Calculated properties

reorganized amorphous SiO2 surface with free OH sites after HCl adsorption to a coverage of 2.8 nm⁻², A = 1.45 nm² per surface cell
functional: r²SCAN+rVV10
remark: a rebuilt layer, which a real surface needn't reach; from a provisional projection; one patch of a glass that a learned potential made
mean Cl-Si ICOHP (added Cl bonded to 1 Si): -8.43 eV
mean Cl-Si bond order ICOBI (added Cl bonded to 1 Si): 0.93

CuAl2 (I4/mcm, no. 140), Ti_Al-C_i pair, θ phase structure, 96-site supercell, 4.62 Å apart, sharing 1 host neighbour, C beside 4 Al
functional: DFT-r2SCAN
change in the relaxation volume on pairing: 0.1 Å³
largest displacement of a host atom: 0.23 Å
Bader charge of Ti: 1.11 e
shortest Ti-Cu distance: 2.66 Å
displacement of Ti off the lattice site: 0.13 Å
Bader charge of C: -2.62 e

clean (-111)-oriented monoclinic HfO2 surface, Cl atom (bonded to Hf of the surface) of reacted Si2Cl6 (split into Cl4Si2 (on Hf and O) and 2 × Cl (on Hf)), adsorption density 0.76 nm⁻²
functional: HSE06 ΔSCF on r²SCAN+rVV10 geometries
remark: not checked against measurements; other products may be lower
core-level Cl 2p3/2 binding-energy shift (relative to Cl bonded to Si in gaseous Si2Cl6): -3.39 eV

amorphous Si3N4 with F and NH surface densities of 4.3 and 4.3 nm⁻², respectively, reaction BuSH → SBu* + H* (by S-H scission, opening one of the surface's Si-N bonds; BuSH = butanethiol), 1.16 nm² surface unit cell, gas-phase pressure of 10 Pa
functional: transition-state theory on rev-vdW-DF2//r²SCAN+rVV10
remark: this method missed its lab check on sticking probabilities; its edge-sharing tetrahedra may be unusually reactive; one patch of a glass that a learned potential made; the product can fall back, so it assumes a further step that takes 1 s; the slab has a lower form
log10 of the net rate per site in s⁻¹, ignoring competing reactions (150 °C): -8.3
log10 of the net rate per site in s⁻¹, ignoring competing reactions (250 °C): -9.2
log10 of the net rate per site in s⁻¹, ignoring competing reactions (350 °C): -9.9
log10 of the net rate per site in s⁻¹, ignoring competing reactions (450 °C): -10.3

amorphous InGaZnO4 of low density (4.75 g/cm³), O atom (bonded to 1 In, 2 Ga and 1 Zn; to 1 In and 2 Ga without the defect; 3.03 Å from the defect) at an O vacancy (charge +2; the missing O was bonded to 1 In and 2 Ga; nearest metals In at 2.5 Å, Ga at 2.6 Å, Ga at 2.8 Å, Zn at 3.3 Å and Zn at 3.3 Å)
functional: HSE06 on r²SCAN geometries
remark: such values missed their lab check; a learned potential made the glass
quadrupole coupling C_Q of ¹⁷O: -4.02 MHz

aqueous half-reaction [Mn(NH3)2(H2O)4]³⁺ + e⁻ ⇌ [Mn(NH3)2(H2O)4]²⁺
functional: LC-ωPBE-D3(BJ)/SMD//B3LYP-D4 with no outer waters and a literature proton hydration energy
remark: the same calculation in ωB97M-V/SMD missed its lab check; the method's mean absolute error on like measurements is 0.44 V
standard reduction potential vs SHE: 1.70 V

Ru (P63/mmc, no. 194), H_i–H_i defect pair, supercell of 96 sites, d(H–H) = 5.16 Å, no host neighbors in common, CN(H–Ru) = 6 each
functional: RPBE on rescaled r²SCAN geometries
remark: not checked against measurements
binding energy (positive if they attract): -0.003 eV

ISF on (111) in a chemically disordered fcc Ir0.667Ru0.333 alloy, unsegregated
functional: PBEsol on r²SCAN geometries
remark: the same calculation in r2SCAN missed its lab check
fault energy: 140 mJ/m²